Computed values

Compound & Case & Method & Remark & (+1/0) charge transition level above the Si VBM [eV] & (0/-1) charge transition level above the Si VBM [eV] \\
\hline
Si dangling bond (backed by two O and one Si) with added O near the interface of SiO2 on Si(001) (model 2) & 0.9 Å into the a-SiO₂ from interface 1 & HISS & one site in one model; a lower structure may be missing; the passivant also bonds to other atoms; the same calculation in HSE06 missed its lab check & 0.79 & 1.31 \\